DFT results

Q: What does DFT-r2SCAN give for ScFe2SiC [Cmcm]?
A: The magnetization M is 0.0 μB per atom.

Task: estimate the DFT-r2SCAN result for Ir4MnRe3 [Pmm2].
Answer: V/N 14 Å^3/atom